Simulation summary

Task: estimate the r²SCAN+rVV10 result for Ti_5/ML-MoSe₂ (ML = monolayer) (remark: this method missed its lab check; reactions weren't searched for, so a lower one may exist).
Answer: energy difference E(surface bonds broken) − E(lowest intact form) -3.94 eV

Q: What does DFT-PBEsol give for W_2 on θ-TaN(0001) terminated by 1 ML NH at the next N sites (remark: an idealized termination; the same calculation in r2SCAN+rVV10 missed its lab check; reactions weren't searched for, so a lower one may exist)?
A: The energy difference E(surface bonds broken) − E(lowest intact form) is -4.91 eV.